Simulation summary

| Crystal | Symmetry | Case | Theory | Result |
|---|---|---|---|---|
| Sn2HgSeTe2 | No. 5 | - | OFR2 | DOS within ~0.4 eV of E_F 0.382 states/eV per atom |
| Cd3Se2Te | No. 119 | neutral native Cd interstitial, 30-atom cell, from the pure elements | r2SCAN | defect formation enthalpy ΔH_f 2.2 eV |